We ran AMSET without the carriers' screening of phonons (r²SCAN's bands fitted to HSE06's, with spin-orbit coupling) on GaGe2SbTe6 (space group P-31c, #163) and found that its AMSET-calculated hole mobility μh at 600 K is 12 cm² V⁻¹ s⁻¹, its AMSET thermopower at 600 K for 10¹⁹ cm⁻³ hole doping is 514 uV/K, its μh (AMSET, 600 K, second-best axis) is 13 cm² V⁻¹ s⁻¹, its hole POP scattering rate at 600 K (undoped crystal) is 137.7 per ps, its ratio of POP to total scattering rate for holes in the pristine crystal at T = 600 K is 86 % and its AMSET p-type PF_best/PF_worst at 600 K and the optimal doping for the best axis is 1.8.

We ran AMSET (r²SCAN's bands fitted to HSE06's, with spin-orbit coupling) on CdCu2S4Si (space group I-42m, #121) (temperature: 600, bands: hse06, carriers: holes, doping: 21) and found that its AMSET-calculated hole mobility μh at 600 K is 7 cm² V⁻¹ s⁻¹, its μh (AMSET, 600 K, second-best axis) is 7 cm² V⁻¹ s⁻¹, its ratio of POP to total scattering rate for holes in the pristine crystal at T = 600 K is 96 %, its hole POP scattering rate at 600 K (undoped crystal) is 185.1 per ps, its μh (AMSET, p = 10²¹ cm⁻³, T = 600 K) is 17 cm² V⁻¹ s⁻¹ and its electrical conductivity at a hole concentration of 10²¹ cm⁻³ and 600 K (AMSET) is 2699 S/cm.

We ran AMSET without the carriers' screening of phonons (r²SCAN's bands fitted to HSE06's, with spin-orbit coupling) on CdAlSbTe (space group R3m) and found that its AMSET-calculated hole mobility μh at 600 K is 60 cm² V⁻¹ s⁻¹, its AMSET power factor S²σ at optimal hole doping at 600 K is 16.1 μW/(cm K²), its AMSET thermopower at 600 K for 10¹⁹ cm⁻³ hole doping is 323 uV/K, its peak p-type ZT at 600 K with an assumed lattice thermal conductivity is 0.54, its μh (AMSET, 600 K, second-best axis) is 75 cm² V⁻¹ s⁻¹ and its hole POP scattering rate at 600 K (undoped crystal) is 60.2 per ps.

When CuIn5Te8 (space group I-4m2, #119) (temperature: 600, bands: hse06, carriers: holes, doping: 19) is calculated with AMSET without the carriers' screening of phonons (r²SCAN's bands fitted to HSE06's, with spin-orbit coupling), the AMSET-calculated hole mobility μh at 600 K is 21 cm² V⁻¹ s⁻¹, the μh (AMSET, 600 K, second-best axis) is 22 cm² V⁻¹ s⁻¹, the ratio of POP to total scattering rate for holes in the pristine crystal at T = 600 K is 94 %, the hole POP scattering rate at 600 K (undoped crystal) is 103.0 per ps, the μp from AMSET at 600 K and 10¹⁹ holes/cm³ is 17 cm² V⁻¹ s⁻¹ and the AMSET electrical conductivity at 600 K for a hole concentration of 10¹⁹ cm⁻³ is 28 S/cm.